| formula | system | functional | remark | result |
|---|---|---|---|---|
| the gas-phase abstraction MoBr4 + H → MoBr3 + HBr | - | transition-state theory with Eckart tunneling on ωB97M-V//ωB97X-D3(BJ) | not checked against measurements | log10 rate constant (cm3 molecule-1 s-1, 100 °C, high-P limit) -12.5; log10 rate constant (cm3 molecule-1 s-1, 200 °C, high-P limit) -11.9; log10 rate constant (cm3 molecule-1 s-1, 300 °C, high-P limit) -11.5; log10 rate constant (cm3 molecule-1 s-1, 400 °C, high-P limit) -11.2 |
| amorphous multicomponent oxide with In, Ga and Zn cations in a mole ratio of 10:1:1 | O atom (bonded to 3 In and 1 Zn; 3.31 Å from the defect) at an O vacancy (charge +2; the missing O was bonded to 4 In; nearest metals In at 2.1 Å, In at 2.4 Å, In at 2.6 Å, In at 2.6 Å and Zn at 3.4 Å) | DFT (r2SCAN) | not checked against measurements; a learned potential made the glass; without the cell's charged background, about 0.2 eV higher per unit of positive charge; with the core hole its sign may differ | initial-state O 1s binding energy relative to the average for oxygen in the defect-free film 0.46 eV; defect-induced initial-state shift in the O 1s binding energy of the same atom -0.07 eV |
| Sn-substituted Cu(100) with 25% Sn in the first atomic layer | - | r2SCAN+rVV10 | the added element's arrangement is assumed | E_d − E_F (outermost-layer Cu atoms) -2.80 eV |
| surface-hydroxylated m-HfO2(-111) (2.3 OH_t and 2.3 OH_br per nm²) | C atom (bonded to 2 H, C and Zn) of intact adsorbed ZnEt2, adsorbed at an areal density of 0.76/nm² | PBEsol ΔSCF on r2SCAN+rVV10 geometries | not checked against measurements | core-level C 1s binding-energy shift (relative to C bonded to 2 H, C and Zn in gaseous ZnEt2) -1.13 eV |
| gaseous Si(O)H2 | name: dihydridooxosilicon | ωB97M-V without VV10//ωB97X-D3(BJ) | not checked against measurements | average static electronic dipole polarizability 4.44 Å^3 |
| adatom of hydrogen on the RuAl(100) surface terminated by aluminum atoms | H at its most stable site, 1.4 atoms/nm² | rev-vdW-DF2 | - | smallest of the three hydrogen vibration frequencies in the rigid-lattice approximation 486 1/cm; middle of the three vibrational frequencies of H (host atoms fixed) 496 1/cm; highest of the three H normal-mode frequencies in a rigid host 1690 1/cm |
| otherwise clean Si(001)-2×1 with in-plane strain ε∥ = +1.5% | reaction SiH2* → SiH* + H* (decomposition of an adsorbed fragment; the group's H moves to a surface Si atom that is two bonds from its site) bridging the two atoms of one dimer (Si and Si), surface supercell of 2.44 nm² | transition-state theory on rev-vdW-DF2//r2SCAN+rVV10 | r2SCAN+rVV10 missed its lab check on barriers; the path was followed in a higher electronic state | log10 k (k in s⁻¹) at 400 °C 4.9; log10 k (k in s⁻¹) at 600 °C 6.7; log10 k (k in s⁻¹) at 800 °C 7.9; log10 k (k in s⁻¹) at 1000 °C 8.7 |
| Ga diffusion along the Σ9 (221)[1-10] STGB in fcc Au | - | DFT-PBEsol | the same calculation in r2SCAN missed its lab check | activation energy for migration of the Ga–vacancy pair on Au sites along [1-10] 0.29 eV; activation energy for migration of the Ga–vacancy pair on Au sites along [11-4] 0.47 eV; Ga interstitial/interstitialcy migration energy, [1-10] direction 0.45 eV; Ga interstitial/interstitialcy migration energy, [11-4] direction 1.13 eV |
| supported Pd_5 cluster on bare GaN(10-10) | unreacted with the surface | r2SCAN+rVV10 | this method missed its lab check | energy of the heaped or upright form less the flat-lying form -0.02 eV |
| bilayer of WSSe (S-W-Se from the bottom) on MoSe2 with its upper layer shifted 1/6 of the cell's long diagonal from AbA AcA stacking | sites lettered from the bottom, anions in capitals, strained to a common lattice, AbA BaB is at 1/3 | r2SCAN+rVV10 | not checked against measurements | ΔE_tot w.r.t. AbA BaB stacking 44.95 meV per unit cell; interlayer gap Δz between the interfacial atomic planes 3.517 angstrom; Δφ (electrostatic potential in vacuum, above minus below) 674.7 mV |
| transition state in the aqueous cleavage of the Si-Cl bond of Si(OSiH3)3-Cl (a cluster model of SiO2 with leftover Cl) by HF | 3 further explicit waters, etchant at 1 mol/L, direct path with no adduct; at this point: Si-F forms, Si-Cl breaks and H transfer | B3LYP-D4/C-PCM | - | Si(central)–Cl(leaving) bond length 2.151 angstrom; abs(ν_imag) 189 1/cm; incipient Si–F bond length 2.259 angstrom; entering group–reaction centre–leaving group angle 179 ° |
| atomic F on the Al/Co-terminated CoAl(110) surface | 1.5 F atoms/nm², most stable site | r2SCAN+rVV10 on rescaled rev-vdW-DF2 geometries | the same calculation in rev-vdW-DF2 missed its lab check on pure metals; the slab may have a lower magnetic state | adsorption energy (F taken from gaseous HF minus ½ H2, negative if exothermic) -1.03 eV |
| a shorted capacitor of tetragonal (P4mm) BaTiO3 (001) between Pt(001) electrodes | 17 cation planes thick, ending in TiO2, at -2% biaxial strain, fcc Pt strained to fit the film, abrupt single-domain model | PBEsol on r2SCAN+rVV10 geometries | not checked against measurements; sensitive to the k-mesh; carriers spilled into the film in r2SCAN+rVV10, so barriers and fields reflect a pinned band edge, not the interface | out-of-plane electric field in the film (negative when opposite to the polarization) -2.0 MV/cm |
| Ir(111) surface with a 1/4 ML (2×2) oxygen overlayer in fcc hollow sites | O atom (bonded to H and O; donating an H bond to O) of intact adsorbed H2O2, adsorbed at an areal density of 0.98/nm² | r2SCAN ΔSCF on r2SCAN+rVV10 geometries | not checked against measurements; at best metastable, as a reacted form is lower | O 1s core-electron binding energy shift (ΔCEBE) relative to O bonded to H and O in the free H2O2 molecule, corrected by adding the adsorbate-free surface's work function -3.50 eV; initial-state part of the O 1s shift (relative to O bonded to H and O in gaseous H2O2, after adding the adsorbate-free surface's work function) 1.05 eV; final-state (screening) part of the O 1s shift (relative to O bonded to H and O in gaseous H2O2, after adding the adsorbate-free surface's work function) -4.55 eV |
| gas-phase dissociative electron attachment e⁻ + W(SiMe3)F5 → W(SiMe3)F4 + F⁻ | - | B2GP-PLYP-D3(BJ)//ωB97X-D3(BJ) | not checked against measurements | thermodynamic threshold (T = 0 K) 0.92 eV |
| metal-insulator-metal stack (amorphous SiO2, TiN(001) electrodes, O excess of 1.7 atoms/nm²) | O vacancy (3.8 Å into the amorphous SiO2 from the electrode's outer plane; nearest its centre are Si at 1.3 Å, Si at 1.4 Å and O at 2.3 Å) in a stack | PBEsol on r2SCAN geometries | atoms' shifts narrowly missed their lab check; one small model of the interface | defect-induced Si 2p core-level binding-energy shift without final-state effects, for an individual atom 1.3 Å from the defect centre -0.10 eV; defect-induced Si 2p core-level binding-energy shift without final-state effects, for an individual atom 1.4 Å from the defect centre -0.03 eV; defect-induced O 1s core-level binding energy shift (initial-state approximation, mean of 2 atoms at 2.3 Å from the defect centre) 0.08 eV; defect-induced O 1s core-level binding-energy shift without final-state effects, for an individual atom 2.5 Å from the defect centre 0.02 eV; defect-induced O 1s core-level binding energy shift (initial-state approximation, mean of 2 atoms at 2.6 Å from the defect centre) 0.06 eV; defect-induced O 1s core-level binding-energy shift without final-state effects, for an individual atom 2.8 Å from the defect centre -0.05 eV |
| O vacancy near the interface of amorphous HfO2 on monolayer WSe2 | 2.0 Å into the amorphous HfO2 from interface 1, total charge +1, reaction: H in the O vacancy → the vacancy + H on a nearby anion | HISS + transition-state theory with a kT/h prefactor | one path at one site in one model; not checked against measurements | lg(k_f/s⁻¹), ZPE-corrected, at 125 °C -23.3; lg(k_f/s⁻¹), ZPE-corrected, at 400 °C -8.3; log10 of the ZPE-corrected reverse rate constant in s⁻¹ at 125 °C 7.6; log10 of the ZPE-corrected reverse rate constant in s⁻¹ at 400 °C 10.0 |
| an isolated pair of neutral B and O atoms | lowest electronic state found, relative to the separate atoms | scalar-relativistic ωB97M-V | not checked against measurements | interatomic potential energy U(r) at r = 0.05 Å 8368.3 eV; interatomic potential energy U(r) at r = 0.07 Å 5372.6 eV; interatomic potential energy U(r) at r = 0.1 Å 3243.3 eV; interatomic potential energy U(r) at r = 0.125 Å 2299.2 eV; interatomic potential energy U(r) at r = 0.15 Å 1695.7 eV; interatomic potential energy U(r) at r = 0.2 Å 995.1 eV |
| aqueous cleavage of the Si-O bond of Si(CH3)3-OSi(OH)3 (a cluster model of a silylated oxide or low-k film) by water (helped by NH4⁺) | 3 additional explicit water molecules, 1 M etchant, direct pathway without adduct formation | r2SCAN-D4/SMD//B3LYP-D4 | this method missed its lab check | Gibbs energy of activation at 25 °C taken as the largest increase from the reactants or any preceding minimum 124.2 kJ mol⁻¹; common logarithm of the transition-state theory (TST) rate per bond per second in 1 molar etchant at 25 °C -9.0 |
| thermal ALD of Ru on Ru(0001) using Ru(tmm)(CO)3 and H2 | doses: 10 Pa for 2 s then 100 Pa for 10 s, with 5 s purges, tmm: trimethylenemethane | a mean-field microkinetic model on rev-vdW-DF2 (worse than guessing on published processes) | this model missed its lab check; the model has no sink for the precursor's carbon, so any that stays limits growth; self-limited growth, with solid C favoured | net growth per cycle (GPC) of Ru at 200 °C 0.86 atoms/nm²; net growth per cycle (GPC) of Ru at 300 °C 1.5 atoms/nm² |
| polar orthorhombic (Pca21) ZrO2 with Ba on 3.12% of the cation sites and compensating vacancies on 1.56% of the O sites | (111) film, -1% biaxial strain, Zr31BaO63 SQS cell, homogeneous polarization switching via Pbcm with O crossing the cation planes | DFT (r2SCAN) | the same calculation in r2SCAN+rVV10 missed its lab check; real films switch at far lower fields | intrinsic coercive field from the maximum slope of the switching path, forward 15.5 MV/cm; backward-switching intrinsic E_c, from the steepest gradient of the energy–polarization path 14.9 MV/cm |
| amorphous InGaZnO4 | In atom (neighbours O at 2.05, 2.11, 2.15, 2.15 and 2.26 Å; nearest metal Zn at 3.02 Å; 3.24 Å from the defect) at interstitial H (charge 0; as H on metal; nearest metals Zn at 1.7 Å, Zn at 1.8 Å, In at 2.4 Å, Zn at 2.5 Å and In at 3.2 Å) | LAK on r2SCAN geometries | a learned potential made the glass; this form is never the stable one in HSE06 | s-projected atomic spin population (PAW sphere) -0.002 electrons; n_p↑ − n_p↓ within the atomic PAW sphere -0.002 electrons; atomic d spin population ρ_d within the PAW radius 0.000 electrons |
| dissociation of adsorbed CH3CH2CH3 into adsorbed CH3CH2CH2 and H on Ni/Si-terminated NiSi(010) (b < a < c setting) | - | rev-vdW-DF2 | - | length of the breaking C-H bond in the transition state 1.81 angstrom; absolute value of the transition-state imaginary frequency, frozen slab 623 1/cm; net adsorbate charge at the transition state from Bader analysis -0.18 e; change in forward activation energy on including zero-point energy -0.14 eV |
| 4H-silicon carbide | Zn_{C}, 4H phase, C h-site, charge q = 0, 2 unpaired spins, defect density 1e20 cm⁻³ | r2SCAN + T-matrix and Boltzmann transport | this method missed its lab check; leaves out scattering by the defect's spin or reorientation | avg. phonon-defect scattering rate (ΔIFC only, f = 2 THz) 1.7 ns⁻¹; avg. phonon-defect scattering rate (ΔIFC only, f = 3 THz) 12 ns⁻¹; avg. phonon-defect scattering rate (ΔIFC only, f = 4 THz) 70 ns⁻¹; avg. phonon-defect scattering rate (ΔIFC only, f = 6 THz) 330 ns⁻¹; avg. phonon-defect scattering rate (ΔIFC only, f = 8 THz) 220 ns⁻¹; avg. phonon-defect scattering rate (ΔIFC only, f = 12 THz) 140 ns⁻¹ |